First-principles data

DFT-r2SCAN run on Cu2Se4Si(101) slab (I-42m), film 4.7 angstroms in thickness finished: work function = 5.84 eV
DFT-HSE06 run on Mo2O3, slab model of the (10-11) surface, t ≈ 10 Å, outermost O atoms replaced with S finished: work function = 5.75 eV
r2SCAN+rVV10 run on AlB2-type CrB2 (P6/mmm), (11-20) surface, 4.4 Å film (remark: doubtful) finished: work function = 5.76 eV [experimental value: CrB2 (P6/mmm): work function 3.18 eV (extrapolated to 0 K from linear high-temperature dependence)]
DFT-HSE06 run on AgPd2W(110) slab (P4/mmm), film 5.9 angstroms in thickness finished: work function = 4.50 eV
DFT-PBEsol run on Cr2N5Ti3(001) slab (Immm), film 7.3 angstroms in thickness finished: work function = 3.50 eV
WC run on Cu3NiSi2Sr2(11-20) slab (P3m1), film 6.1 angstroms in thickness finished: work function = 2.88 eV
DFT-PBEsol run on SSiY2(001) slab (I41/amd), film 11.3 angstroms in thickness finished: work function = 3.85 eV
MGGAC run on Ir3Zn (Imm2), (100) surface, 5.4 Å film finished: work function = 4.93 eV
DFT-PBEsol run on hcp Ni (P63/mmc), (11-20) surface, 4.9 Å film finished: work function = 4.55 eV [experimental value: Ni (Fm-3m): work function 5.15 eV (clean metal electrode)]
DFT-HSE06 run on CoGeZr(001) slab (Pnma), film 10.7 angstroms in thickness finished: work function = 3.37 eV
DFT-PBEsol run on VMo6 (R-3m), (0001) surface, 6.3 Å film finished: work function = 4.00 eV
DFT-PBEsol run on Ti2W (P21/m), (010) surface, 8.9 Å film finished: work function = 4.43 eV